Calculated properties

Compound & Space group & Case & Functional & Computed band gap [eV] \\
\hline
Ru2Ni3Al5 & Cmmm & (100) surface, 8.1 Å film & HISS & 0.00 \\
AlCu₂Co₂ (10-11) & R-3m & 8.8 Å film & HSE & 0.00 \\